DFT results

an O vacancy in amorphous InGaZnO4 of low density (5.53 g/cm³), 168-atom sample no. 8, Fermi level at the conduction band minimum, against ½O2 | r2SCAN (remark: a learned potential made the glass; not checked against measurements) | lowest formation energy plus long-range migration barrier (charge +2): 3.92 eV
interstitial H in a non-crystalline In-Ga-Zn mixed oxide (In:Ga:Zn = 1:3:6 by moles of metal), 154-atom sample no. 8, Fermi level at the conduction band minimum, against ½H2 | HSE06 (relaxed in HSE06) (remark: a learned potential made the glass; the activation energy is too high, to judge by measurements) | lowest formation energy plus long-range migration barrier (charge +1): 0.44 eV
interstitial H in a non-crystalline In-Ga-Zn mixed oxide (In:Ga:Zn = 10:1:1 by moles of metal), 177-atom sample no. 4, Fermi level at the conduction band minimum, against ½H2 | HSE06 (relaxed in HSE06) (remark: a learned potential made the glass; the activation energy is too high, to judge by measurements) | lowest formation energy plus long-range migration barrier (charge +1): -0.09 eV
interstitial H in a non-crystalline In-Ga-Zn mixed oxide (In:Ga:Zn = 1:1:2 by moles of metal), mean over samples, Fermi level at the conduction band minimum, against ½H2 | r2SCAN (remark: a learned potential made the glass; the activation energy is too high, to judge by measurements) | lowest formation energy plus long-range migration barrier (charge +1): 0.04 eV
H at an interstitial site in amorphous In-Ga oxide (In:Ga = 1:1 at. ratio), 180-atom sample no. 4, Fermi level at the conduction band minimum, against ½H2 | HSE06 (relaxed in HSE06) (remark: a learned potential made the glass; the activation energy is too high, to judge by measurements; the highest saddle's energy is only estimated) | lowest formation energy plus long-range migration barrier (charge +1): 0.32 eV
H at an interstitial site in amorphous In-Ga oxide (In:Ga = 1:5 at. ratio), 180-atom sample no. 1, Fermi level at the conduction band minimum, against ½H2 | HSE06 (relaxed in HSE06) (remark: a learned potential made the glass; the activation energy is too high, to judge by measurements) | lowest formation energy plus long-range migration barrier (charge +1): 1.00 eV
H at an interstitial site in amorphous Ga-Zn oxide (Ga:Zn = 2:1 at. ratio), 168-atom sample no. 2, Fermi level at the conduction band minimum, against ½H2 | r2SCAN (remark: a learned potential made the glass; the activation energy is too high, to judge by measurements) | lowest formation energy plus long-range migration barrier (charge +1): 0.43 eV
H at an interstitial site in amorphous In-Ga oxide (In:Ga = 3:1 at. ratio), mean over samples, Fermi level at the conduction band minimum, against ½H2 | r2SCAN (remark: a learned potential made the glass; the activation energy is too high, to judge by measurements) | lowest formation energy plus long-range migration barrier (charge +1): -0.17 eV
oxygen vacancy in 1:4:1 amorphous In-Ga-Zn oxide (In:Ga:Zn cation ratio), 174-atom sample no. 4, Fermi level at the conduction band minimum, against ½O2 | HISS (remark: a learned potential made the glass; not checked against measurements) | lowest formation energy plus long-range migration barrier (charge +2): 5.10 eV
interstitial H in a non-crystalline In-Ga-Zn mixed oxide (In:Ga:Zn = 4:1:1 by moles of metal), 174-atom sample no. 3, Fermi level at the conduction band minimum, against ½H2 | DD-PBE0 (remark: a learned potential made the glass; the activation energy is too high, to judge by measurements) | lowest formation energy plus long-range migration barrier (charge +1): 0.38 eV
missing oxygen atom in amorphous Ga-Zn oxide with an Ga-to-Zn atomic ratio of 1:1, 162-atom sample no. 8, Fermi level at the conduction band minimum, against ½O2 | HSE06 (relaxed in HSE06) (remark: a learned potential made the glass; not checked against measurements) | lowest formation energy plus long-range migration barrier (charge +2): 5.02 eV
interstitial H in amorphous In-Zn oxide (In:Zn = 1:3), 153-atom sample no. 1, Fermi level at the conduction band minimum, against ½H2 | HISS (remark: a learned potential made the glass; the activation energy is too high, to judge by measurements) | lowest formation energy plus long-range migration barrier (charge +1): 0.39 eV
oxygen vacancy in 2:1:1 amorphous In-Ga-Zn oxide (In:Ga:Zn cation ratio), 171-atom sample no. 5, Fermi level at the conduction band minimum, against ½O2 | HISS (remark: a learned potential made the glass; not checked against measurements) | lowest formation energy plus long-range migration barrier (charge +2): 4.39 eV
an O vacancy in amorphous In-Zn oxide (In:Zn = 5:1), 174-atom sample no. 6, Fermi level at the conduction band minimum, against ½O2 | r2SCAN (remark: a learned potential made the glass; not checked against measurements) | lowest formation energy plus long-range migration barrier (charge +2): 2.55 eV
oxygen vacancy in 5:1:6 amorphous In-Ga-Zn oxide (In:Ga:Zn cation ratio), 162-atom sample no. 2, Fermi level at the conduction band minimum, against ½O2 | HSE06 (relaxed in HSE06) (remark: a learned potential made the glass; not checked against measurements; corrected for the glass's own relaxation) | lowest formation energy plus long-range migration barrier (charge +2): 3.13 eV
an O vacancy in amorphous In-Ga-Zn oxide (In:Ga:Zn = 2:3:1), 174-atom sample no. 6, Fermi level at the conduction band minimum, against ½O2 | HSE06 (relaxed in HSE06) (remark: a learned potential made the glass; not checked against measurements; a lower path may be missing) | lowest formation energy plus long-range migration barrier (charge +2): 3.94 eV
H at an interstitial site in amorphous In-Zn oxide (In:Zn = 2:1 at. ratio), 168-atom sample no. 5, Fermi level at the conduction band minimum, against ½H2 | r2SCAN (remark: a learned potential made the glass; the activation energy is too high, to judge by measurements) | lowest formation energy plus long-range migration barrier (charge +1): -0.37 eV
H at an interstitial site in amorphous In-W oxide (In:W = 14:1 at. ratio), 156-atom sample no. 1, Fermi level at the conduction band minimum, against ½H2 | r2SCAN (remark: a learned potential made the glass; the activation energy is too high, to judge by measurements) | lowest formation energy plus long-range migration barrier (charge +1): -0.12 eV
missing oxygen atom in amorphous Ga-Zn oxide with an Ga-to-Zn atomic ratio of 1:5, 150-atom sample no. 1, Fermi level at the conduction band minimum, against ½O2 | DD-PBE0 (remark: a learned potential made the glass; not checked against measurements) | lowest formation energy plus long-range migration barrier (charge +2): 5.20 eV
missing oxygen atom in amorphous In-Zn oxide with an In-to-Zn atomic ratio of 1:1, 162-atom sample no. 2, Fermi level at the conduction band minimum, against ½O2 | r2SCAN (remark: a learned potential made the glass; not checked against measurements) | lowest formation energy plus long-range migration barrier (charge +2): 2.74 eV
interstitial H in a non-crystalline In-Ga-Zn mixed oxide (In:Ga:Zn = 1:2:1 by moles of metal), 171-atom sample no. 4, Fermi level at the conduction band minimum, against ½H2 | r2SCAN (remark: a learned potential made the glass; the activation energy is too high, to judge by measurements) | lowest formation energy plus long-range migration barrier (charge +1): 0.20 eV
vacant O site in amorphous In2O3, mean over samples, Fermi level at the conduction band minimum, against ½O2 | DD-PBE0 (remark: a learned potential made the glass; not checked against measurements) | lowest formation energy plus long-range migration barrier (charge +2): 2.74 eV
interstitial H in a non-crystalline In-Ga-Zn mixed oxide (In:Ga:Zn = 3:1:2 by moles of metal), 168-atom sample no. 6, Fermi level at the conduction band minimum, against ½H2 | r2SCAN (remark: a learned potential made the glass; the activation energy is too high, to judge by measurements; the highest saddle's energy is only estimated; corrected for the glass's own relaxation) | lowest formation energy plus long-range migration barrier (charge +1): -0.20 eV
an O vacancy in amorphous In-Ga-Zn oxide (In:Ga:Zn = 1:3:2), 168-atom sample no. 3, Fermi level at the conduction band minimum, against ½O2 | r2SCAN (remark: a learned potential made the glass; not checked against measurements) | lowest formation energy plus long-range migration barrier (charge +2): 3.87 eV
H at an interstitial site in amorphous In-Ga oxide (In:Ga = 2:1 at. ratio), 180-atom sample no. 6, Fermi level at the conduction band minimum, against ½H2 | HSE06 (relaxed in HSE06) (remark: a learned potential made the glass; the activation energy is too high, to judge by measurements) | lowest formation energy plus long-range migration barrier (charge +1): 0.24 eV
missing oxygen atom in amorphous In-Zn oxide with an In-to-Zn atomic ratio of 1:2, 156-atom sample no. 4, Fermi level at the conduction band minimum, against ½O2 | HSE06 (remark: a learned potential made the glass; not checked against measurements) | lowest formation energy plus long-range migration barrier (charge +2): 2.48 eV